First-principles data

one-shot HSE06 on r²SCAN+rVV10 orbitals and geometries predicts that an unsupported 8-cation-layer HfO2 (112) slab cleaved from the tetragonal P42/nmc phase (indexed on a 3.6 × 3.6 × 5.2 Å cell, at +3% biaxial strain, bare) (remark: not checked against measurements; the film left that phase as it relaxed, and what it became depends on the search; the k-mesh can miss a band edge) has a two-surface average ionization energy (IE) of 7.88 eV, an electron affinity E_vac − EC (avg. of both sides) of 1.63 eV and a calculated band gap (counting any surface states) of 6.25 eV.